r2SCAN meta-GGA run on In7Pd2Y in I4/mmm, No. 139 finished: mean atoms-in-molecules (AIM) charge on Y = 1.47 e, mean atoms-in-molecules (AIM) charge on Pd = -0.92 e, mean atoms-in-molecules (AIM) charge on In = 0.05 e
r2SCAN meta-GGA run on SnIn3Y2 in Pmm2, No. 25 finished: mean atoms-in-molecules (AIM) charge on Y = 1.39 e, mean atoms-in-molecules (AIM) charge on In = -0.63 e, mean atoms-in-molecules (AIM) charge on Sn = -0.89 e
r2SCAN+U run on AlMnTlF6 in Imma, No. 74 finished: mean atoms-in-molecules (AIM) charge on Tl = 0.92 e, mean atoms-in-molecules (AIM) charge on Mn = 1.66 e, mean atoms-in-molecules (AIM) charge on Al = 2.64 e, mean atoms-in-molecules (AIM) charge on F = -0.87 e
r2SCAN+rVV10 run on TlCdScTe3 in P21/m finished: mean atoms-in-molecules (AIM) charge on Tl = 0.53 e, mean atoms-in-molecules (AIM) charge on Cd = 0.49 e, mean atoms-in-molecules (AIM) charge on Sc = 1.70 e, mean atoms-in-molecules (AIM) charge on Te = -0.90 e
r2SCAN+U run on NbUBa2O6 in C2/m, No. 12 finished: mean atoms-in-molecules (AIM) charge on Ba = 1.56 e, mean atoms-in-molecules (AIM) charge on U = 2.44 e, mean atoms-in-molecules (AIM) charge on Nb = 2.55 e, mean atoms-in-molecules (AIM) charge on O = -1.35 e
r2SCAN meta-GGA run on Li3Pt2P in I41/amd finished: mean atoms-in-molecules (AIM) charge on Li = 0.85 e, mean atoms-in-molecules (AIM) charge on Pt = -1.01 e, mean atoms-in-molecules (AIM) charge on P = -0.54 e
r2SCAN meta-GGA run on ZnPtTeO6 in P42nm finished: mean atoms-in-molecules (AIM) charge on Zn = 1.46 e, mean atoms-in-molecules (AIM) charge on Pt = 1.73 e, mean atoms-in-molecules (AIM) charge on Te = 3.35 e, mean atoms-in-molecules (AIM) charge on O = -1.09 e
r2SCAN meta-GGA run on Ga5Ru3Sc2 in C2/c, No. 15 finished: mean atoms-in-molecules (AIM) charge on Sc = 1.55 e, mean atoms-in-molecules (AIM) charge on Ru = -0.95 e, mean atoms-in-molecules (AIM) charge on Ga = -0.05 e